DFT results

PET-OMat-S (machine-learned potential) predicts that MoRh2Si (space group P4/mmm) has a highest zone-centre vibration of the computed cell of 365.6 cm⁻¹.
PET-MAD-S 1.6 (machine-learned potential) gives trigonal Hg2PbS6Sn3 (space group P-31m) a highest zone-centre vibration of the computed cell of 280.8 cm⁻¹.
PET-OMat-S+D3(BJ) (machine-learned potential) gives monoclinic Au3Br6Cs2K (space group C2/m) a highest zone-centre vibration of the computed cell of 244.3 cm⁻¹ and an energy of mixing from KAuBr2 and CsAuBr2 in the R-3m structure of 1.314 meV/atom.
PET-OMAD-S (machine-learned potential) predicts that orthorhombic C8CaMg3 (space group Immm) has a highest zone-centre vibration of the computed cell of 1965 cm⁻¹.
PET-OMat-S (machine-learned potential) gives monoclinic Sc2SeSi (space group C2/m) a highest zone-centre vibration of the computed cell of 339.1 cm⁻¹.
r2SCAN+D4 predicts that monoclinic AgAlSe2SiTe2 (space group C2) has a highest zone-centre vibration of the computed cell of 390.5 cm⁻¹.
r2SCAN+D3(BJ) gives tetragonal GeHf2O8Zr (space group I-4) a highest zone-centre vibration of the computed cell of 773.9 cm⁻¹ and an energy of mixing from Zr3GeO8 and Hf3GeO8 in the I-42m structure of -0.400 meV/atom.
r2SCAN predicts that Mg3NSb (space group Pm-3m) has a highest zone-centre vibration of the computed cell of 461.8 cm⁻¹.
PET-OMAD-S+D3(BJ) (machine-learned potential) predicts that trigonal ordered K0.5Na0.5CuSe (space group P-3m1) has a highest zone-centre vibration of the computed cell of 240.6 cm⁻¹.
r2SCAN+D3(BJ) predicts that monoclinic ordered Hf0.5Zr0.5Br4 (space group P2) has a highest zone-centre vibration of the computed cell of 283.0 cm⁻¹ and an energy of mixing from ZrBr4 and HfBr4 in the P2/c structure of -0.090 meV/atom.
PET-MAD-S 1.6 (machine-learned potential) predicts that Fr2CuAgS3O (space group Cm) (remark: doubtful: it relaxed to a cell whose proportions differ from the given one's by over 8%) has a highest zone-centre vibration of the computed cell of 572.8 cm⁻¹.
PBEsol predicts that tetragonal Br4ClNbRb2Se (space group I4mm) has a highest zone-centre vibration of the computed cell of 338.3 cm⁻¹ and an energy of mixing from Rb2NbSeCl5 and Rb2NbSeBr5 in the I4mm structure of 5.634 meV/atom.
r2SCAN predicts that monoclinic CdMg2O2S (space group Cm) has a highest zone-centre vibration of the computed cell of 575.1 cm⁻¹ and an energy of mixing from CdMg2O3 and CdMg2S3 in the P3m1 structure of 65.56 meV/atom.
r2SCAN gives WInO4 (space group C2/m) a highest zone-centre vibration of the computed cell of 835.7 cm⁻¹.
HSE06 predicts that triclinic AsHRb (space group P-1) has a highest zone-centre vibration of the computed cell of 2038 cm⁻¹.
MACE-MPA-0 (machine-learned potential) predicts that cubic Au4InLa (space group F-43m) has a highest zone-centre vibration of the computed cell of 170.9 cm⁻¹.